Calculated properties

CuBO2 (#122) | optB88-vdW | calculated smallest direct gap 0.966 eV
molybdenum selenide (MoSe3) (#182) | DFT-PBEsol | density of states within about 0.2 eV of the Fermi level 0.749 states/eV per atom
AlB2P3 (#156), uniaxially strained by -1.5% along [0001] | hybrid DFT (HSE06) | mean transverse strain 0.262 %
LaCu2Zn2 (I4/mmm) | PET-OMAD-S (machine-learned potential) (remark: without LO-TO splitting) | highest zone-center phonon 193 cm⁻¹